Calculated properties

- gaseous Fe(CO)4(thf), thf: tetrahydrofuran: PBE0-D3(BJ) min. d(Fe-C) (central atom–ligand) 1.749 angstrom, upper end of the range of central Fe to ligand C distances 1.792 angstrom, Fe-O internuclear separation (center-ligand) 2.063 angstrom, IAO net atomic charge on the central iron atom 0.57 e, central-atom Fe charge from Bader charge analysis 0.80 e
- gaseous Fe(C4H6)(CO)3, C4H6: butadiene: PBE0-D3(BJ) min. d(Fe-C) (central atom–ligand) 1.758 angstrom, upper end of the range of central Fe to ligand C distances 2.081 angstrom, IAO net atomic charge on the central iron atom 0.64 e, central-atom Fe charge from Bader charge analysis 0.77 e
- gaseous Fe(CO)3(OH2)⁺, quartet, cation of: aquatricarbonyliron: ωB97X-D3(BJ) (remark: a ground state's spin is unsure) min. Fe-C distance (centre to ligand) 2.006 angstrom, max. central atom-ligand distance d(Fe-C) 2.019 angstrom, distance from the iron centre to a ligand oxygen atom 2.098 angstrom, smallest C–Fe–C bond angle 109 deg, largest ∠C–Fe–C 110 deg, minimum bond angle θ(C–Fe–O) 107 deg